Computed values

HSEsol run on TlCaI3 (space group #148) finished: atomic volume = 43.4 Å³ per atom